Simulation summary

An O atom (bonded to 3 In and 1 Zn; 3.08 Å from the defect) at interstitial H (charge +1; as a hydroxyl; nearest metals Ga at 2.3 Å, Zn at 2.6 Å, In at 2.8 Å, In at 2.9 Å and In at 3.0 Å) in amorphous form of InGaZnO$_4$ was studied in LAK on r²SCAN geometries (remark: such values missed their lab check; a learned potential made the glass; includes a lasting rearrangement of the glass), where its electric quadrupole coupling constant C_Q of the O-17 nucleus equals -1.52 MHz.